Computed values

compound	symmetry	functional	result
Ba<sub>2</sub>GeSbTe<sub>5</sub>	Cmc2<sub>1</sub>, No. 36	r2SCAN+rVV10	Ba 5p electron count per atom (filled states) 6.0; barycentre of the filled part of the Ba 5p band referenced to the Fermi energy -13.92 eV; Ge 4s electron count per atom (filled states) 1.6; barycentre of the filled part of the Ge 4s band referenced to the Fermi energy -8.86 eV; Ge 4p electron count per atom (filled states) 2.4; Sb 5s electron count per atom (filled states) 1.9
RhNiSi	P4/nmm, No. 129	r²SCAN	Ni 3d electron count per atom (filled states) 8.9; barycentre of the filled part of the Ni 3d band referenced to the Fermi energy -2.16 eV; Rh 4d electron count per atom (filled states) 8.5; barycentre of the filled part of the Rh 4d band referenced to the Fermi energy -2.58 eV; Si 3p electron count per atom (filled states) 2.8; barycentre of the filled part of the Si 3p band referenced to the Fermi energy -4.51 eV
Ga<sub>2</sub>Cu<sub>5</sub>Mn	P4/mmm, No. 123	r²SCAN	Mn 3d electron count per atom (filled states) 5.6; barycentre of the filled part of the Mn 3d band referenced to the Fermi energy -3.22 eV; Cu 3d electron count per atom (filled states) 9.7; barycentre of the filled part of the Cu 3d band referenced to the Fermi energy -3.47 eV; Ga 4s electron count per atom (filled states) 1.3; barycentre of the filled part of the Ga 4s band referenced to the Fermi energy -7.38 eV
UZrRh6	P4/mmm	r²SCAN	U 6d electron count per atom (filled states) 3.2; barycentre of the filled part of the U 6d band referenced to the Fermi energy -3.58 eV; U 5f electron count per atom (filled states) 2.8; barycentre of the filled part of the U 5f band referenced to the Fermi energy -2.01 eV; Zr 4d electron count per atom (filled states) 2.8; barycentre of the filled part of the Zr 4d band referenced to the Fermi energy -2.97 eV